Simulation summary

Task: estimate the r2SCAN+rVV10 result for the etch step (*Ge)3GeF + Cl2(g) → (*Ge)2GeClF + *GeCl (Cl2 breaking the Ge-Ge back bond) on Ge(111) with one F on each top Ge atom (in-plane supercell area: 1.25 nm2) (remark: a ligand bridges two atoms, which the equation doesn't show; other bonds change too).
Answer: zero-point correction to the reaction energy (from the separated reactants to the product) 0.02 eV